Simulation summary

At the PBE0-1/3 level, BiS$_6$Sb$_3$ (Pm, no. 6) shows a theoretical smallest direct gap of 1.968 eV.

At the BEEF-vdW level, MoPdZr$_2$ (P4/mmm, no. 123) shows an elastic Debye temperature of 300.9 K.

At the LDA level, Mo$_2$W (Fd-3m, no. 227) shows a density of states within about 0.2 eV of the Fermi level of 1.300 states/eV per atom.

According to PBEsol on HSE06 bands+SOC, C$_2$SiZr (P3m1, no. 156) (remark: doubtful) has a hole mobility at 300 K (along c) of 5.548 cm²/(V s).

According to PET-OMAD-S (machine-learned potential), Au$_2$Bi$_2$Sn (P2$_1$/m, no. 11) has a volume of 25.7 Å³/atom.

At the DD-PBE0 level, La$_4$N$_2$S$_3$ (C2/c, no. 15) shows a theoretical smallest direct gap of 2.816 eV.

At the LDA level, CHfZr$_5$ (Cm, no. 8) (remark: doubtful: it includes the strain energy of another functional's geometry) shows a formation energy of -0.20 eV/atom.

At the HSE06 level, Mo$_2$Ti (Cmme, no. 67) shows a theoretical band gap of 0.00 eV.